DFT results

compound; system; theory; remark; result
a-In–Ga–Zn–O with cation ratio In:Ga:Zn = 1:1:4; "O atom (bonded to 1 In, 1 Ga and 1 Zn; 2.95 Å from the defect) at interstitial H (charge -1; as H on metal; nearest metals In at 1.8 Å, In at 2.0 Å, Zn at 3.0 Å, Zn at 3.0 Å and Zn at 3.2 Å)"; r2SCAN meta-GGA; "not checked against measurements; a learned potential made the glass; usually not the lowest form at this charge; includes a lasting rearrangement of the glass; without the cell's charged background, about 0.2 eV higher per unit of positive charge; with the core hole its sign may differ"; "O 1s BE shift (initial state only) vs. mean O BE of the defect-free film -0.24 eV; O 1s binding energy shift in the initial-state approximation, relative to the same atom without the defect 0.00 eV"
amorphous InGaZnO4 (cooled at 270 K/ps); "O atom (bonded to 1 In, 1 Ga and 1 Zn; 2.52 Å from the defect) at interstitial H (charge -1; as H on metal; nearest metals In at 1.8 Å, Zn at 2.0 Å, Zn at 2.5 Å, Ga at 3.2 Å and Zn at 3.2 Å)"; r2SCAN meta-GGA; "not checked against measurements; a learned potential made the glass; usually not the lowest form at this charge; includes a lasting rearrangement of the glass; without the cell's charged background, about 0.2 eV higher per unit of positive charge; with the core hole its sign may differ"; "O 1s BE shift (initial state only) vs. mean O BE of the defect-free film 0.06 eV; O 1s binding energy shift in the initial-state approximation, relative to the same atom without the defect 0.07 eV"
a-In–Ga–Zn–O with cation ratio In:Ga:Zn = 1:2:1; "O atom (bonded to 1 Ga and 2 Zn; 2.50 Å from the defect) at an O vacancy holding two H (charge 0; as two H on metals; the missing O was bonded to 1 In, 2 Ga and 1 Zn; nearest metals Ga at 1.8 Å, Ga at 2.1 Å, In at 2.1 Å, Zn at 2.6 Å and Zn at 3.6 Å)"; r2SCAN meta-GGA; "not checked against measurements; a learned potential made the glass; with the core hole its sign may differ"; "O 1s BE shift (initial state only) vs. mean O BE of the defect-free film -0.09 eV; O 1s binding energy shift in the initial-state approximation, relative to the same atom without the defect 0.28 eV"
a-In–Ga–Zn–O with cation ratio In:Ga:Zn = 4:1:1; "O atom (bonded to 3 In and 1 Zn; 3.00 Å from the defect) at an O vacancy (charge +2; the missing O was bonded to 3 In and 1 Ga; nearest metals Ga at 2.1 Å, In at 2.5 Å, In at 2.5 Å, In at 2.6 Å and Zn at 2.8 Å)"; r2SCAN meta-GGA; "not checked against measurements; a learned potential made the glass; without the cell's charged background, about 0.2 eV higher per unit of positive charge; with the core hole its sign may differ"; "O 1s BE shift (initial state only) vs. mean O BE of the defect-free film 0.19 eV; O 1s binding energy shift in the initial-state approximation, relative to the same atom without the defect 0.24 eV"
a-InZnO (In:Zn = 1:2); "O atom (neighbours Zn at 1.93 Å (which has 4 O), Zn at 2.00 Å (4 O), Zn at 2.17 Å (4 O), In at 2.23 Å (4 O); 2.59 Å from the defect) at interstitial H (charge -1; as H on metal; nearest metals Zn at 1.6 Å, In at 1.9 Å, Zn at 2.7 Å, Zn at 2.8 Å and Zn at 2.8 Å)"; r2SCAN meta-GGA; "not checked against measurements; a learned potential made the glass; the structure isn't a minimum in HSE06; usually not the lowest form at this charge; without the cell's charged background, about 0.2 eV higher per unit of positive charge; with the core hole its sign may differ"; "O 1s BE shift (initial state only) vs. mean O BE of the defect-free film 0.37 eV; O 1s binding energy shift in the initial-state approximation, relative to the same atom without the defect 0.44 eV"
a-In–Ga–Zn–O with cation ratio In:Ga:Zn = 4:2:3; "O atom (bonded to 1 In and 3 Zn; 3.19 Å from the defect) at an O vacancy holding two H (charge +2; as one H on metal and a hydroxyl; the missing O was bonded to 2 In and 2 Ga; nearest metals Ga at 1.8 Å, Ga at 2.2 Å, In at 2.4 Å, In at 2.5 Å and Zn at 3.5 Å)"; r2SCAN meta-GGA; "not checked against measurements; a learned potential made the glass; without the cell's charged background, about 0.2 eV higher per unit of positive charge; with the core hole its sign may differ"; "O 1s BE shift (initial state only) vs. mean O BE of the defect-free film 0.46 eV; O 1s binding energy shift in the initial-state approximation, relative to the same atom without the defect 0.16 eV"
a-In–Ga–Zn–O with cation ratio In:Ga:Zn = 2:1:1; "O atom (bonded to 4 In; 2.75 Å from the defect) at an O vacancy holding one H (charge +1; as H on metal; the missing O was bonded to 3 In and 1 Ga; nearest metals In at 2.0 Å, Ga at 2.0 Å, In at 2.7 Å, In at 3.3 Å and Ga at 3.6 Å)"; r2SCAN meta-GGA; "not checked against measurements; a learned potential made the glass; without the cell's charged background, about 0.2 eV higher per unit of positive charge; with the core hole its sign may differ"; "O 1s BE shift (initial state only) vs. mean O BE of the defect-free film 0.71 eV; O 1s binding energy shift in the initial-state approximation, relative to the same atom without the defect 0.30 eV"
a-In–Ga–Zn–O with cation ratio In:Ga:Zn = 5:1:3; "O atom (bonded to 3 In and 1 Zn; 2.72 Å from the defect) at an O vacancy (charge 0; the missing O was bonded to 2 In, 1 Ga and 1 Zn; nearest metals In at 1.6 Å, In at 2.0 Å, Zn at 2.5 Å, Ga at 2.8 Å and Zn at 3.6 Å)"; r2SCAN meta-GGA; "not checked against measurements; a learned potential made the glass; with the core hole its sign may differ"; "O 1s BE shift (initial state only) vs. mean O BE of the defect-free film 0.00 eV; O 1s binding energy shift in the initial-state approximation, relative to the same atom without the defect 0.02 eV"
a-GaZnO (Ga:Zn = 1:1); "O atom (bonded to 1 Ga and 2 Zn; 3.69 Å from the defect) at an O vacancy holding two H (charge +2; as one H on metal and a hydroxyl; the missing O was bonded to 2 Ga and 1 Zn; nearest metals Ga at 1.7 Å, Ga at 2.1 Å, Zn at 2.2 Å, Zn at 3.3 Å and Zn at 3.5 Å)"; r2SCAN meta-GGA; "not checked against measurements; a learned potential made the glass; without the cell's charged background, about 0.2 eV higher per unit of positive charge; with the core hole its sign may differ"; "O 1s BE shift (initial state only) vs. mean O BE of the defect-free film -0.28 eV; O 1s binding energy shift in the initial-state approximation, relative to the same atom without the defect 0.01 eV"
amorphous In-Ga-Zn oxide (In:Ga:Zn = 10:1:1); "O atom (bonded to 3 In and 1 Zn; 2.98 Å from the defect) at interstitial H (charge -1; as H on metal; nearest metals Zn at 1.8 Å, In at 2.0 Å, In at 2.1 Å, Zn at 3.2 Å and In at 3.3 Å)"; r2SCAN meta-GGA; "not checked against measurements; a learned potential made the glass; usually not the lowest form at this charge; without the cell's charged background, about 0.2 eV higher per unit of positive charge; with the core hole its sign may differ"; "O 1s BE shift (initial state only) vs. mean O BE of the defect-free film 0.06 eV; O 1s binding energy shift in the initial-state approximation, relative to the same atom without the defect 0.06 eV"
a-In–Ga–Zn–O with cation ratio In:Ga:Zn = 5:1:6; O atom (neighbours Ga at 1.88 Å (which has 4 O), Zn at 2.02 Å (4 O), In at 2.15 Å (6 O), Zn at 2.19 Å (5 O)), pristine structure from quench run 2; r2SCAN meta-GGA; "not checked against measurements; a learned potential made the glass"; O 1s BE shift (initial state only) vs. mean O BE of the defect-free film 0.07 eV
amorphous In2O3; "O atom (bonded to 3 In; to 4 In without the defect; 2.59 Å from the defect) at interstitial H (charge -1; as a hydroxyl; nearest metals In at 2.7 Å, In at 2.9 Å, In at 2.9 Å, In at 3.0 Å and In at 3.2 Å)"; r2SCAN meta-GGA; "not checked against measurements; a learned potential made the glass; the structure isn't a minimum in HSE06; it may ionize in a larger cell; metals trap two of the electrons, and in HSE06 such forms are almost never as stable as charge +1; includes a lasting rearrangement of the glass; without the cell's charged background, about 0.2 eV higher per unit of positive charge; with the core hole its sign may differ"; "O 1s BE shift (initial state only) vs. mean O BE of the defect-free film -0.36 eV; O 1s binding energy shift in the initial-state approximation, relative to the same atom without the defect -0.32 eV"